AsBiPbSe5 (space group P-1) by HISS -> theoretical direct band gap 1.916 eV